In incorporated on the Mg sublattice (14-fold site) in Mg5PdAl (P4/mmm, no. 123) (1 out of 20) was studied in BEEF-vdW, where its electronic density of states near the Fermi level (within about 0.4 eV) equals 0.343 states/eV per atom. Ta2NbW5Ge2Si14 (Amm2) (close pair) was studied in GGA-PBEsol, where its electronic density of states near the Fermi level (within about 0.4 eV) equals 0.236 states/eV per atom and its pair interaction energy (negative = attractive) equals 0.019 eV. A neutral vacancy on the C sublattice in Ta2CN (P-6m2, no. 187) (calculated in a cell of 36 atoms) was studied in GGA-PBEsol, where its electronic density of states near the Fermi level (within about 0.4 eV) equals 0.480 states/eV per atom. S substituting for Se in Sc3SiSe2 (Immm) (10% S) was studied in r2SCAN meta-GGA, where its electronic density of states near the Fermi level (within about 0.4 eV) equals 0.330 states/eV per atom. Within r2SCAN meta-GGA, Bi substituting for Mn in Ge2MnTe4 (R-3m) (1 in 4) is found to have an electronic density of states near the Fermi level (within about 0.4 eV) of 0.390 states/eV per atom, a spin polarisation in the vicinity of the Fermi level of 39.88 %, a total magnetic moment per cell of 10.55 Bohr magnetons and a maximum atom-resolved spin moment of 4.097 Bohr magnetons. Within optB88-vdW, Pd incorporated on the Ag sublattice in ScAgGa (P-6m2, no. 187) (doped with 8.33% palladium) is found to have an electronic density of states near the Fermi level (within about 0.4 eV) of 0.633 states/eV per atom. Within DFT-LDA, Bi incorporated on the W sublattice in W2B (I4/mcm, no. 140) (1 out of 16) is found to have an electronic density of states near the Fermi level (within about 0.4 eV) of 0.520 states/eV per atom. Within AM05, B19 MoPt is found to have an electronic density of states near the Fermi level (within about 0.4 eV) of 0.702 states/eV per atom. Within BEEF-vdW, Fe incorporated on the Mn sublattice in MnIr2Co (P4/mmm, no. 123) (1 out of 8) (remark: doubtful) is found to have an electronic density of states near the Fermi level (within about 0.4 eV) of 1.209 states/eV per atom, a spin polarisation in the vicinity of the Fermi level of 37.82 %, a total magnetic moment per cell of 17.66 Bohr magnetons and a maximum atom-resolved spin moment of 2.943 Bohr magnetons. Within GGA-PBEsol, TaNb5Ru6 (Immm, no. 71) is found to have an electronic density of states near the Fermi level (within about 0.4 eV) of 0.714 states/eV per atom, a G_Hill of 89.47 GPa, a VRH-averaged elastic modulus E of 240.5 GPa, an isotropic Poisson ratio (VRH) of 0.344, an aggregate compressional wave velocity VP of 5.800 km s⁻¹ and a transverse acoustic velocity vT in polycrystalline form of 2.827 km s⁻¹. La3Co2Sn7 (P2/m, no. 10) was studied in DFT-LDA, where its electronic density of states near the Fermi level (within about 0.4 eV) equals 0.638 states/eV per atom. Within MS0, LiZrCu2Au2 (Imm2) is found to have an electronic density of states near the Fermi level (within about 0.4 eV) of 0.505 states/eV per atom. Within DFT-LDA, a neutral vacancy on the Al sublattice (5-fold site) in BaPtAl6 (P4/mmm, no. 123) (calculated in a cell of 32 atoms) is found to have an electronic density of states near the Fermi level (within about 0.4 eV) of 0.356 states/eV per atom. Within optB88-vdW, Cd incorporated on the Al sublattice (4-fold site) in La2CuZn4Al3 (P-4m2, no. 115) (doped with 16.7% cadmium) is found to have an electronic density of states near the Fermi level (within about 0.4 eV) of 0.510 states/eV per atom. Within r²SCAN+SOC, La2PtCu3 (Fmmm) is found to have an electronic density of states near the Fermi level (within about 0.4 eV) of 0.597 states/eV per atom. Within r²SCAN+rVV10, a neutral vacancy on the Ba sublattice (site 2 of 2) in Ba2NiP (R3m, no. 160) (calculated in a cell of 28 atoms) is found to have an electronic density of states near the Fermi level (within about 0.4 eV) of 0.625 states/eV per atom. Within GGA-PBEsol, FeB4 (Pnnm, no. 58) is found to have an electronic density of states near the Fermi level (within about 0.4 eV) of 0.348 states/eV per atom. Neutral antisite Au on the Zr sublattice in Zr3Pt2AuAl3 (P31m, no. 157) (calculated in a cell of 54 atoms) was studied in r2SCAN meta-GGA, where its electronic density of states near the Fermi level (within about 0.4 eV) equals 0.491 states/eV per atom. Within GGA-PBEsol, Heusler-type Mn3Si (remark: doubtful) is found to have an electronic density of states near the Fermi level (within about 0.4 eV) of 0.961 states/eV per atom, a spin polarisation in the vicinity of the Fermi level of 64.82 % and a maximum atom-resolved spin moment of 2.210 Bohr magnetons. In the lab, Mn3Si (Fm-3m) shows an ordered moment of 0.19 μB (DO3, for Mn, A,C site). Within GGA-PBEsol, Nb substituting for Ti in TiVRu (I4mm) (1 in 9) is found to have an electronic density of states near the Fermi level (within about 0.4 eV) of 0.537 states/eV per atom. Within GAM, a neutral Cu vacancy (site 1 of 3) in Cu2O3 (Cmmm) (30-atom cell) is found to have an electronic density of states near the Fermi level (within about 0.4 eV) of 0.824 states/eV per atom, a spin polarisation in the vicinity of the Fermi level of -0.66 %, a total magnetic moment per cell of 2.833 Bohr magnetons and a maximum atom-resolved spin moment of 0.163 Bohr magnetons. Within HSE06 hybrid DFT, a neutral Y vacancy (14-fold site) in Mg3Y4Ir (P4/mmm) (32-atom cell) is found to have an electronic density of states near the Fermi level (within about 0.4 eV) of 0.630 states/eV per atom. Cd incorporated on the vanadium sublattice in cubic FeV2O4 (1 out of 8) was studied in BEEF-vdW, where its electronic density of states near the Fermi level (within about 0.4 eV) equals 0.658 states/eV per atom, its spin polarisation in the vicinity of the Fermi level equals -98.53 %, its total magnetic moment per cell equals 2.998 Bohr magnetons and its maximum atom-resolved spin moment equals 3.447 Bohr magnetons. Within SOGGA11, W substituting for Sn in IrSn (P-3m1) (1 in 18) is found to have an electronic density of states near the Fermi level (within about 0.4 eV) of 0.410 states/eV per atom.